DFT results

[optB88-vdW] wurtzite magnesium telluride, +1.5% (0001) biaxial strain, out-of-plane dimension fixed: softest optical mode frequency at q = 0 (negative if unstable) = 43.68 cm^-1
[MACE-MPA-0 (machine-learned potential)] ordered Ba0.5Sr0.5TiO3 (space group Pmm2): V/N = 13 Å3/atom